[phonons at Γ and the response to a field (r2SCAN+rVV10)] cubic Nb3 Sb2 Te5 in I-43m, temperature: 600, bands: hse06, carriers: holes, doping: 19: low-frequency dielectric constant used as input to AMSET = 24.1, effective POP energy = 22 meV
[phonons at Γ and the response to a field (r2SCAN+rVV10)] rhombohedral As1 Sb1 Te3 in R3m, temperature: 600, bands: hse06, carriers: holes, doping: 19: low-frequency dielectric constant used as input to AMSET = 404.3, effective POP energy = 18 meV
[phonons at Γ and the response to a field (r2SCAN+U)] orthorhombic Ba1 Ni1 O2 in Cmcm, temperature: 600, bands: hse06, carriers: holes, doping: 19: low-frequency dielectric constant used as input to AMSET = 32.7, effective POP energy = 29 meV
[phonons at Γ and the response to a field (r2SCAN)] monoclinic Cu2 Si1 Te3 in Cc, temperature: 900, bands: hse06, carriers: electrons, doping: 19: low-frequency dielectric constant used as input to AMSET = 15.9, effective POP energy = 27 meV
[phonons at Γ and the response to a field (r2SCAN)] Cu3SnP7 in P21/m, temperature: 600, bands: hse06, carriers: electrons, doping: 19: low-frequency dielectric constant used as input to AMSET = 18.0, effective POP energy = 14 meV
[phonons at Γ and the response to a field (r2SCAN)] rhombohedral Cu4 Se4 Ti1 in R3m, temperature: 300, bands: hse06, carriers: electrons, doping: 19: low-frequency dielectric constant used as input to AMSET = 11.9, effective POP energy = 17 meV
[phonons at Γ and the response to a field (r2SCAN)] tetragonal Ag1 Al1 Au1 Ga1 Te4 in I-4, temperature: 600, bands: hse06, carriers: holes, doping: 19: low-frequency dielectric constant used as input to AMSET = 13.8, effective POP energy = 13 meV
[phonons at Γ and the response to a field (r2SCAN)] Cd5OS4 in I-4m2: low-frequency dielectric constant used as input to AMSET = 9.9, effective POP energy = 39 meV
[phonons at Γ and the response to a field (r2SCAN)] triclinic Ag1 Au1 Ga1 In1 Se1 Te3 in P1, temperature: 900, bands: hse06, carriers: holes, doping: 19: low-frequency dielectric constant used as input to AMSET = 13.6, effective POP energy = 16 meV
[phonons at Γ and the response to a field (r2SCAN+rVV10)] cubic Hg3 Mg1 Te4 in P-43m, temperature: 600, bands: hse06, carriers: holes, doping: 19: low-frequency dielectric constant used as input to AMSET = 18.0, effective POP energy = 11 meV
[phonons at Γ and the response to a field (r2SCAN)] orthorhombic As1 Cd1 P1 in I2_12_12_1, temperature: 600, bands: hse06, carriers: electrons, doping: 19: low-frequency dielectric constant used as input to AMSET = 15.6, effective POP energy = 16 meV
[phonons at Γ and the response to a field (r2SCAN)] tetragonal Au2 Cu1 Ta1 Te4 in P-42c: low-frequency dielectric constant used as input to AMSET = 9.7, effective POP energy = 11 meV
[phonons at Γ and the response to a field (r2SCAN+rVV10)] orthorhombic Bi1 Mg3 Sb5 in I2_12_12_1, temperature: 900, carriers: electrons, doping: 19: low-frequency dielectric constant used as input to AMSET = 19.3, effective POP energy = 17 meV
[phonons at Γ and the response to a field (r2SCAN+rVV10)] rhombohedral Co4 La1 Sb9 Sn3 in R3: low-frequency dielectric constant used as input to AMSET = 55.3, effective POP energy = 16 meV
[phonons at Γ and the response to a field (r2SCAN)] TaCu3Po4 in Fmm2: low-frequency dielectric constant used as input to AMSET = 11.9, effective POP energy = 12 meV
[phonons at Γ and the response to a field (r2SCAN+rVV10)] orthorhombic In4 S1 Te2 in Pnnm, temperature: 600, bands: hse06, carriers: holes, doping: 19: low-frequency dielectric constant used as input to AMSET = 30.3, effective POP energy = 13 meV
[phonons at Γ and the response to a field (r2SCAN+rVV10)] Cu2MgSiTe4 in I-42m, temperature: 600, bands: hse06, carriers: electrons, doping: 19: low-frequency dielectric constant used as input to AMSET = 10.7, effective POP energy = 32 meV
[phonons at Γ and the response to a field (r2SCAN)] Ba3(AsO4)2 in R-3m, temperature: 900, bands: hse06, carriers: electrons, doping: 19: low-frequency dielectric constant used as input to AMSET = 18.5, effective POP energy = 34 meV
[phonons at Γ and the response to a field (r2SCAN)] antiperovskite Na3HTe, temperature: 900, bands: hse06, carriers: holes, doping: 19: low-frequency dielectric constant used as input to AMSET = 11.2, effective POP energy = 31 meV
[phonons at Γ and the response to a field (r2SCAN)] orthorhombic Hg1 Se2 Zn1 in Pna2_1, temperature: 900, bands: hse06, carriers: electrons, doping: 19: low-frequency dielectric constant used as input to AMSET = 15.1, effective POP energy = 17 meV
[phonons at Γ and the response to a field (r2SCAN)] monoclinic Ga1 O6 Rh3 in Pc, temperature: 900, bands: hse06, carriers: electrons, doping: 19: low-frequency dielectric constant used as input to AMSET = 14.2, effective POP energy = 54 meV
[phonons at Γ and the response to a field (r2SCAN)] tetragonal Ba1 O6 Rb1 W1 Y1 in P4/nmm: low-frequency dielectric constant used as input to AMSET = 29.0, effective POP energy = 69 meV
[phonons at Γ and the response to a field (r2SCAN)] rhombohedral Ge1 S2 Sn1 in R3m, temperature: 900, bands: hse06, carriers: holes, doping: 19: low-frequency dielectric constant used as input to AMSET = 10.5, effective POP energy = 35 meV
[phonons at Γ and the response to a field (r2SCAN+rVV10)] rhombohedral Ca1 Sb2 Te4 in R-3m: low-frequency dielectric constant used as input to AMSET = 52.3, effective POP energy = 18 meV